DFT results

Within r²SCAN on r²SCAN+rVV10 geometries, a C atom (in C8H13Pt; bonded to 3 H and Pt; one of 2 alike) of the adsorbed product of the step Pt(MeCp)Me3 → Pt(MeCp)Me2* + Me* on adsorbate-free Cu (111) facet (adsorbed at an areal density of 1.14/nm²) (remark: the product may have lower forms) is found to have a ground-state Bader charge of C of -0.14 e, a C Bader charge (core-hole state, incl. hole charge) of -1.07 e, a Bader electrons gained by the adsorbate upon core-hole creation (overestimates the charge transfer) of 0.61 and an initial-state ΔBE(C 1s) range across like atoms (max − min) of 0.09 eV.
Within ωB97X-D3(BJ), the gas-phase reaction Hf(CH3O)(MeCp)2(CH3) + Si(NH2)4 → Hf(CH3O)(MeCp)(CH3)(NH2) + Si(NH2)3(cyclo[C(CH3)CHCHCHCH]) (second reactant: a molecular model of an amino group; surface modeled: silicon nitride) is found to have a length of the reacting Hf–C bond in the first reactant of 2.50 Å, a MBO(Hf–C) for the reacting bond in the first reactant of 1.63, a Hirshfeld charge q_Hf in reactant 1 of 0.56 e, a bond distance d(Si–N) (reactant 2, reacting bond) of 1.72 Å, a Mayer bond order of the reacting Si-N bond in the second reactant of 1.18 and a Hirshfeld (stockholder) charge of silicon in the second reactant of 0.46 e.
Within HSE06, a pair made of an In substitutional on Ga and the N self-interstitial (In$_{\mathrm{Ga}}$–N$_{\mathrm{i}}$) in α-GaN (net magnetization 1 μB (q = 0), 0 μB (q = -1)) (remark: the pair isn't bound at some charges; such energies were too low in their lab check) is found to have a vertical defect-to-conduction-band transition energy, initial charge -1 of 1.44 eV and a vertical emission energy for radiative hole capture at charge state -1 of 1.78 eV.
Ni(CH$_{3}$)Cl(ads) → NiCl(ads) + CH$_{3}$(ads) on Ni$_{2}$Al$_{3}$(10$\bar{1}$1) with Al termination was studied in r²SCAN+rVV10//rev-vdW-DF2 (remark: the same calculation in rev-vdW-DF2 missed its lab check; the saddle has no imaginary mode on a rigid slab), where its E$_{a}$ from the adsorbed reactant equals 0.33 eV.